Computed values

tetragonal TiMnNi₂Ir₂Al₂ (space group P4̄m2, no. 115) by DFT-r2SCAN -> Mn–Ni nearest-neighbor distance 2.56 Å, Ni–Al nearest-neighbor distance 2.56 Å, Ir–Al nearest-neighbor distance 2.57 Å, Ti–Ir nearest-neighbor distance 2.57 Å
orthorhombic Sc(SeH)Se (space group Pmn2₁, no. 31) by r²SCAN+rVV10 -> mean Bader basin volume V_Bader of Sc 10.7 Å3, mean Bader basin volume V_Bader of H 7.2 Å3, mean Bader basin volume V_Bader of Se 33.2 Å3
Dy2MgSi2 (space group P4/mbm) by DFT-r2SCAN -> electronic DOS at the Fermi energy 0.29 per eV per atom
LiIn2NpBr6 (space group P21/c) by r²SCAN+U -> per-atom electron population of the occupied Br(4p) states 5.4, centre of gravity of the occupied Br 4p states with respect to the top of the valence band -2.48 eV
SmMn2Si2 (space group I4/mmm) by DFT-r2SCAN -> imaginary part of the dielectric constant due to interband transitions at 0.5 eV 20, imaginary part of the dielectric constant due to interband transitions at 0.75 eV 23, imaginary part of the dielectric constant due to interband transitions at 1 eV 19, imaginary part of the dielectric constant due to interband transitions at 1.25 eV 20, imaginary part of the dielectric constant due to interband transitions at 1.5 eV 18, imaginary part of the dielectric constant due to interband transitions at 2 eV 17
monoclinic Sc₄GeSeS₂ (space group P2/m, no. 10) by DFT-r2SCAN -> single-crystal elastic constant C44 74.7 GPa, single-crystal elastic constant C55 74.6 GPa, single-crystal elastic constant C66 62.5 GPa, single-crystal elastic constant C15 -18.9 GPa, single-crystal elastic constant C25 19.1 GPa, single-crystal elastic constant C35 2.2 GPa
monoclinic AcGaHfO₅ (space group C2/c, no. 15) by DFT-r2SCAN -> density of states effective mass for electrons 0.40 m_0, conduction-band effective DOS at 300 K 6.3e+18 cm^-3, E_CB2 − E_CB1 0.97 eV, hole effective mass mh* 2.9 m_0, DOS effective mass m*_DOS (holes) 7.3 m_0, NV (300 K) 5e+20 cm^-3
orthorhombic GdCoH₃ (space group Cmcm, no. 63) by r²SCAN shifted to the HSE06 gap -> n∞ 3.82, optical permittivity ε_opt 14.6, index of refraction n for 589 nm light 3.89, double refraction at long wavelengths 0.600, 589 nm birefringence 2.102, direct absorption edge (α = 1 μm⁻¹) 0.82 eV
monoclinic Tl₂InUTe₄ (space group P2/m, no. 10) by r²SCAN+rVV10 -> per-atom electron population of the occupied Tl(6s) states 1.9, occupied Tl 6s band center relative to the Fermi level -5.29 eV, per-atom electron population of the occupied Tl(6p) states 1.1, per-atom electron population of the occupied In(5s) states 1.3, occupied In 5s band center relative to the Fermi level -5.37 eV, per-atom electron population of the occupied In(5p) states 1.6
triclinic BiCuMo₂O₈ (space group P1, no. 1) by r²SCAN shifted to the HSE06 gap -> 589 nm refractive index for polarization 12° off the c-axis 2.59, RI at 589 nm (vibration direction 13° from a) 3.57, index of refraction at 589 nm along a principal axis tilted 32° from b 3.80
Ag2MgPdF6 (space group C2/m) by DFT-r2SCAN -> slope of Eg versus pressure -34.4 meV/GPa, theoretical band gap volume deformation potential 2.24 eV, theoretical volume deformation potential of the minimum direct band gap 2.24 eV, K 65.2 GPa
KCa2NpBr8 (space group P2/m) by r²SCAN+rVV10 -> atomic volume 35 Å3/atom
tetragonal Ir₂HfAl (space group P4/mmm, no. 123) by DFT-r2SCAN -> single-crystal elastic constant C11 431 GPa, single-crystal elastic constant C12 98.7 GPa, single-crystal elastic constant C13 167 GPa, single-crystal elastic constant C33 397 GPa, single-crystal elastic constant C44 101 GPa, single-crystal elastic constant C66 86.9 GPa
tetragonal LaMgPdSn₂ (space group I4̄m2, no. 119) by DFT-r2SCAN -> ⟨q_Bader⟩(La) 1.48 e, ⟨q_Bader⟩(Mg) 1.55 e, ⟨q_Bader⟩(Pd) -0.97 e, ⟨q_Bader⟩(Sn) -1.03 e
Ni3Mn3S8 (space group R-3m) by DFT-r2SCAN -> site-resolved magnetic moment (Mn) 3.28 μ_B
hexagonal LaMn₂Rh₃ (space group P6/mmm, no. 191) by DFT-r2SCAN -> formation enthalpy -0.5 eV/atom
CsW3Cl9 (space group P-3) by r²SCAN+U+rVV10 -> mean Bader basin volume V_Bader of Cs 36.2 Å3, mean Bader basin volume V_Bader of W 14.7 Å3, mean Bader basin volume V_Bader of Cl 27.2 Å3
hexagonal LaZnIn (space group P6₃/mmc, no. 194) by DFT-r2SCAN -> electronic DOS at the Fermi energy 0.36 per eV per atom
tetragonal CaIrAlSi₂ (space group I4̄m2, no. 119) by DFT-HSE06 -> theoretical Eg 0.0 eV
V2WPt8 (space group C2/m) by DFT-r2SCAN -> single-crystal elastic constant C46 5.1 GPa
tetragonal Sc₃Ni₂In (space group P4/mmm, no. 123) by DFT-r2SCAN -> formation enthalpy -0.5 eV/atom
trigonal Ca₃Mg₂Ni₂As₄ (space group P3̄m1, no. 164) by DFT-r2SCAN -> magnetic polarization J 0.035 T, spin polarization at EF -60 %
hexagonal Tm₂In (space group P6₃/mmc, no. 194) by DFT-r2SCAN -> ρλ along the worst axis 22.6 ×10⁻¹⁶ Ω m², current spin polarisation P 20 %
tetragonal Cu₂NbGe (space group P4/mmm, no. 123) by DFT-r2SCAN -> imaginary part of the dielectric constant due to interband transitions at 3 eV 19, imaginary part of the dielectric constant due to interband transitions at 5 eV 12